DFT results

Q: What does r2SCAN meta-GGA give for Cu<sub>2</sub>Ag<sub>5</sub>Au<sub>4</sub> [#10]?
A: The field gradient Vzz (Cu) is 1.84 ×10²¹ V/m², the field gradient's asymmetry (Cu) is 0.51, the quadrupole coupling size (Cu) is 9.80 MHz and the highest NQR line (Cu) is 5.11 MHz.

Task: estimate the r2SCAN meta-GGA result for CaLa<sub>2</sub>Pd<sub>4</sub>As<sub>4</sub> [#47].
Answer: resistivity times mean free path along worst axis 76.0 ×10⁻¹⁶ Ω m²